{"formula": "amorphous InGaZnO4 with a low mass density of 5.24 g cm⁻³", "case": "Zn atom (bonded to 4 O; 3.59 Å from the defect) at interstitial H (charge -1; as H on metal; nearest metals Zn at 1.6 Å, Zn at 1.7 Å, Ga at 2.7 Å, Zn at 3.1 Å and In at 3.1 Å)", "xc": "LAK on r2SCAN geometries", "remark": "such values missed their lab check; a learned potential made the glass; usually not the lowest form at this charge", "⁶⁷Zn quadrupole coupling constant (C_Q) [MHz]": 18.5}